DFT results

Compound  Symmetry  Theory  Result  observed
WRu2Be  Fm-3m  DFT-r2SCAN  density 12.49 g cm⁻³; ΔE vs. competing phases -42 meV/atom; cohesive energy of the solid 6.33 eV/atom; total density of states (TDOS) at EF 0.10 per eV per atom  -
Ba2PtAl  R3m  optB86b-vdW  density 5.64 g cm⁻³; ΔE vs. competing phases 47 meV/atom; total density of states (TDOS) at EF 1.25 per eV per atom  -
Na2Ga2GeS6  Fdd2  DFT-r2SCAN  density 2.86 g cm⁻³; ΔE vs. competing phases -28 meV/atom; cohesive energy of the solid 3.64 eV/atom  density = 2.918 g/cm³ (orthorhombic, calculated from X-ray cell)
stillwellite-type lanthanum borogermanate  P3121  DFT-r2SCAN  density 5.16 g cm⁻³; ΔE vs. competing phases 7 meV/atom; cohesive energy of the solid 6.26 eV/atom  -
Ti4NiC2  I4/mmm  DFT-r2SCAN  density 5.24 g cm⁻³; ΔE vs. competing phases 67 meV/atom; cohesive energy of the solid 6.21 eV/atom; total density of states (TDOS) at EF 0.38 per eV per atom  -
YRh3P  I4mm  DFT-r2SCAN  density 8.71 g cm⁻³; ΔE vs. competing phases 15 meV/atom; cohesive energy of the solid 5.74 eV/atom; total density of states (TDOS) at EF 0.42 per eV per atom  -
Sr4AuCd3  P4/mmm  DFT-r2SCAN  density 5.85 g cm⁻³; ΔE vs. competing phases 23 meV/atom; cohesive energy of the solid 2.16 eV/atom; total density of states (TDOS) at EF 0.67 per eV per atom  -
K3GeTe3  C2/c  r2SCAN+rVV10  density 3.70 g cm⁻³; ΔE vs. competing phases -48 meV/atom; cohesive energy of the solid 3.00 eV/atom  -
V5Ge  P42/mmc  DFT-r2SCAN  density 6.81 g cm⁻³; ΔE vs. competing phases -10 meV/atom; cohesive energy of the solid 4.81 eV/atom; total density of states (TDOS) at EF 1.10 per eV per atom  -
Mg3Hg12RuS16  Fmm2  r2SCAN+rVV10  density 6.58 g cm⁻³; ΔE vs. competing phases 140 meV/atom; cohesive energy of the solid 2.61 eV/atom  -
Ca2HgZn2Se5  I-4m2  r2SCAN+rVV10  density 4.75 g cm⁻³; ΔE vs. competing phases 194 meV/atom; cohesive energy of the solid 3.32 eV/atom  -
Pr2H4Te  R-3m  DFT-r2SCAN  density 6.12 g cm⁻³; ΔE vs. competing phases 5 meV/atom  -